[DFT (r2SCAN)] CoGe3Ni2 in No. 123: formation energy from the elements = 0.07 eV atom⁻¹
[PBEsol+D3] chalcopyrite AISe in No. 122: computed E_gap = 0.00 eV; vs observed: band gap = 1.24 eV (chalcopyrite, 300 K)